We ran r2SCAN+rVV10 shifted to the HSE06 gap on Li2SrSiTe4 (I-42m) and found that its refractive index n (λ → ∞) is 2.55, its high-frequency relative permittivity is 6.48, its n(589 nm) is 2.78, its double refraction at long wavelengths is 0.072, its optical birefringence at 589 nm is 0.096 and its absorption threshold for vertical transitions at α = 1 μm⁻¹ is 2.62 eV.